Simulation summary

| formula | case | functional | remark | mean adsorption energy per adsorbate (negative if bound) (4.6 per nm²) [eV] | mean adsorption energy per adsorbate (negative if bound) (5.5 per nm²) [eV] |
|---|---|---|---|---|---|
| CH<sub>2</sub>CHCHCH<sub>2</sub> adsorbed on Ir(211) | 1.09 nm² cell | rev-vdW-DF2 | a forced packing, past saturation | -1.58 | -0.87 |